DFT results

With DFT-PBEsol, we obtain for a (110)-oriented Sr4ZnIn3 surface in P4/mmm, No. 123 (11.1 Å film) a surface energy of 0.54 J/m^2.

Calculations on the (110) surface of GaAlNP in Pmc21 (12.1 Å film) with DFT-PBEsol yield a surface energy of 0.76 J/m^2.

Calculations on the (110) surface of Hf2Ru in P4/mmm (9.1 Å film) with PET-OMat-S (machine-learned potential) yield a surface energy of 1.76 J/m^2.

Calculations on a (010)-oriented HgZn4S2Te3 surface in Cm, No. 8 (4.1 Å film) with hybrid DFT (HSE06) yield a surface energy of 0.17 J/m^2.

Calculations on a (001)-oriented IrAsTe surface in P21/c, No. 14 (12.4 Å film) with TM (remark: doubtful: it includes the strain energy of another functional's geometry) yield a surface energy of 1.11 J/m^2.

Calculations on a (110)-oriented NbCrN surface in P4/nmm, No. 129 (8.5 Å film) with optB88-vdW (remark: doubtful: it includes the strain energy of another functional's geometry) yield a surface energy of 2.27 J/m^2.

Calculations on a (11-20)-oriented Hf6AlN surface in R-3, No. 148 (12.4 Å film) with DFT-PBEsol yield a surface energy of 2.15 J/m^2.

With DFT-PBEsol, we obtain for a (100)-oriented Y3CBi surface in P4/mbm, No. 127 (10.3 Å film) a surface energy of 1.15 J/m^2.

With PET-OMAD-S (machine-learned potential), we obtain for a (110)-oriented Y4ZnAl3 surface in P4/mmm, No. 123 (7.5 Å film) a surface energy of 1.15 J/m^2.

With HSEsol, we obtain for a (110)-oriented Mg4RhNi surface in P4/mmm, No. 123 (8.8 Å film) (remark: doubtful: it includes the strain energy of another functional's geometry) a surface energy of 1.34 J/m^2.

Calculations on a (100)-oriented Pt8Ag surface in I4/mmm, No. 139 (15.1 Å film) with DFT-PBEsol yield a surface energy of 2.10 J/m^2.

With DFT-PBEsol, we obtain for a (11-20)-oriented TiCrC surface in R3m, No. 160 (10.3 Å film) a surface energy of 3.14 J/m^2.

With DFT (r2SCAN), we obtain for a (010)-oriented CsBeBr3 surface in Cmc21, No. 36 (14.2 Å film) a surface energy of 0.09 J/m^2.

With hybrid DFT (HSE06), we obtain for a (001)-oriented Ta5NbMo6 surface in Immm, No. 71 (13.5 Å film) (remark: doubtful: it includes the strain energy of another functional's geometry) a surface energy of 3.02 J/m^2.

With DFT (r2SCAN), we obtain for a (110)-oriented Nb2MoZn surface in P4/mmm, No. 123 (9.2 Å film) a surface energy of 2.31 J/m^2.

With hybrid DFT (HSE06), we obtain for a (110)-oriented CaY2Ru surface in P4/mmm, No. 123 (7.2 Å film) (remark: doubtful: it includes the strain energy of another functional's geometry) a surface energy of 1.01 J/m^2.

With vdW-DF3-opt1, we obtain for a (100)-oriented Cs3AuGe4 surface in Pmmn, No. 59 (17.8 Å film) (remark: doubtful: it includes the strain energy of another functional's geometry) a surface energy of 0.35 J/m^2.

With hybrid DFT (HSE06), we obtain for a (010)-oriented Sc6PtSe5 surface in C2/m, No. 12 (17.2 Å film) (remark: doubtful: it includes the strain energy of another functional's geometry) a surface energy of 0.77 J/m^2.

With r2SCAN+D3(BJ)-ATM, we obtain for a (11-20)-oriented Zr2Sn surface in P63/mmc, No. 194 (10.0 Å film) a surface energy of 1.59 J/m^2.

With PET-OMAD-S (machine-learned potential), we obtain for a (100)-oriented TiAl3N4 surface in I4/mmm, No. 139 (4.1 Å film) a surface energy of 1.32 J/m^2.

With hybrid DFT (HSE06), we obtain for a (010)-oriented In4AlN5 surface in Cm, No. 8 (3.4 Å film) a surface energy of 1.25 J/m^2.

Calculations on a (100)-oriented Fe2CoPt surface in I-4m2, No. 119 (5.4 Å film) with BEEF-vdW (remark: doubtful: it includes the strain energy of another functional's geometry) yield a surface energy of 2.18 J/m^2.

With rMS-RPBEl, we obtain for a (010)-oriented SrPt2SnAs surface in P21/m, No. 11 (6.7 Å film) a surface energy of 0.73 J/m^2.

Calculations on a (110)-oriented V2Mo surface in I4/mmm, No. 139 (10.6 Å film) with r2SCAN+SOC yield a surface energy of 2.70 J/m^2.

Calculations on the (100) surface of ScZr2Ni2 in P4/mbm (7.3 Å film) with MS0 (remark: doubtful: it includes the strain energy of another functional's geometry) yield a surface energy of 1.75 J/m^2.

With DFT (LDA), we obtain for a (110)-oriented MgHfNiZn surface in F-43m, No. 216 (11.1 Å film) (remark: doubtful: it includes the strain energy of another functional's geometry) a surface energy of 1.73 J/m^2.

With DFT (r2SCAN), we obtain for the (010) surface of TlF in Pmmn (8.9 Å film) a surface energy of 0.20 J/m^2.

Calculations on a (001)-oriented NbCoAl surface in Pnma, No. 62 (10.9 Å film) with hybrid DFT (HSE06) (remark: doubtful: it includes the strain energy of another functional's geometry) yield a surface energy of 2.26 J/m^2.

Calculations on the (010) surface of Li3OsO4 in C2/m (4.3 Å film) with hybrid DFT (HSE06) (remark: not the ground state; doubtful: it includes the strain energy of another functional's geometry) yield a surface energy of 1.48 J/m^2.

Calculations on the (010) surface of Zn4SSe3 in Cm (7.9 Å film) with hybrid DFT (HSE06) yield a surface energy of 0.37 J/m^2.

With hybrid DFT (HSE06), we obtain for a (11-20)-oriented CrMo2CN2 surface in P-6m2, No. 187 (8.5 Å film) (remark: doubtful: it includes the strain energy of another functional's geometry) a surface energy of 2.63 J/m^2.

With r2SCAN+rVV10, we obtain for a (11-20)-oriented Ba6NiCu surface in P-31c, No. 163 (7.6 Å film) a surface energy of 0.51 J/m^2.